Calculated properties

DD-PBE0 on HSE06 geometries run on β-Ga₂O₃ in C2/m, no. 12, gallium-site indium adjacent to a vacancy on the oxygen sublattice (In_Ga–V_O), charge +1, spin 1/2, on the Ga site with 4 O at a mean 1.84 Å and the O site with 3 Ga at a mean 1.91 Å, about Cs symmetry, nucleus: In with 3 O at 2.05 to 2.07 Å, part of the defect and with the most spin (remark: this charge is never the stable one; the isotropic part lacks core polarization) finished: isotropic part of the ¹¹⁵In hyperfine interaction = 4574 MHz, axial component of the ¹¹⁵In hyperfine tensor, (A∥ − a_iso)/2 = 121 MHz
DFT-HSE06 run on monoclinic InGaZnO₄ in P2/m, no. 10, gallium-site manganese (Mn_Ga), Ga and Zn ordered in rows, charge -1, spin 5/2, about Cs symmetry, nucleus: In with 6 O at 2.17 to 2.23 Å, 3.66 Å from the atom with the most spin (remark: the isotropic part lacks core polarization) finished: isotropic part of the ¹¹⁵In hyperfine interaction = 8.12 MHz, axial component of the ¹¹⁵In hyperfine tensor, (A∥ − a_iso)/2 = 0.43 MHz
PBEsol on HSE06 geometries run on bixbyite In₂O₃ in Ia3̄, no. 206, indium-site magnesium adjacent to indium-site titanium (Mg_In–Ti_In), charge +1, spin 1/2, on the In site with 6 O at a mean 2.18 Å and the In site with 6 O at a mean 2.19 Å, about C1 symmetry, nucleus: In with 5 O at 2.10 to 2.20 Å, 2.63 Å from the atom with the most spin (remark: a lower, rearranged state exists; the isotropic part lacks core polarization) finished: isotropic part of the ¹¹⁵In hyperfine interaction = -79.8 MHz, axial component of the ¹¹⁵In hyperfine tensor, (A∥ − a_iso)/2 = 1.43 MHz
DFT-HSE06 run on zinc-blende InP in F-43m, P on In's site, charge +1, spin 1/2, about C3v symmetry, nucleus: In with 4 P at 2.56 Å, 6.46 Å from the atom with the most spin, mean of 3 alike (remark: its structure isn't quite that of the measured centre; the isotropic part lacks core polarization) finished: isotropic part of the ¹¹⁵In hyperfine interaction = 42.0 MHz, axial component of the ¹¹⁵In hyperfine tensor, (A∥ − a_iso)/2 = 2.40 MHz